First-principles data

compound & method & result \\
\hline
rhombohedral LaSb5O12(10-14)/monoclinic ScTaO4(110) & r²SCAN+rVV10 with HSE06 band edges & ΔE_v (LaSb5O12 relative to ScTaO4) 0.69 eV; ΔE_c (LaSb5O12 relative to ScTaO4) -0.40 eV \\
tetragonal Cs2HgO2(110)/orthorhombic ScAlN2(100) [wurtzite (11-20)] interface & r²SCAN+rVV10 & work of separation 1.28 J/m²; shortest film–substrate distance 1.88 angstrom; interface dipole Δ -3.49 eV \\
tetragonal ZrO2(001)/rhombohedral GeTe(11-20) interface & r²SCAN+rVV10 & work of separation 0.36 J/m²; shortest film–substrate distance 2.19 angstrom; interface dipole Δ -0.19 eV \\
C2/m BaBiO3(111) on Fm-3m MgO(100) & r²SCAN+rVV10 with HSE06 band edges & ΔE_v (BaBiO3 relative to MgO) 1.14 eV; ΔE_c (BaBiO3 relative to MgO) -4.97 eV \\
rhombohedral SnSb2Te4(0001)/rhombohedral NiTiO3(0001) & r²SCAN+rVV10 with HSE06 band edges & ΔE_v (SnSb2Te4 relative to NiTiO3) 1.30 eV; ΔE_c (SnSb2Te4 relative to NiTiO3) -2.65 eV \\
half-Heusler YNiSb(110)/cubic GaSb(110) interface & r²SCAN+rVV10 & work of separation 1.89 J/m²; shortest film–substrate distance 2.62 angstrom; interface dipole Δ -0.47 eV \\
cubic ScAuSn(110)/monoclinic Cu2SnS3(010) interface & r²SCAN+rVV10 & work of separation 1.57 J/m²; shortest film–substrate distance 2.48 angstrom; interface dipole Δ -0.58 eV \\
rhombohedral Ga3PO7(11-20)/orthorhombic CsS(010) interface & r²SCAN+rVV10 & work of separation 1.01 J/m²; shortest film–substrate distance 2.21 angstrom; interface dipole Δ 0.75 eV \\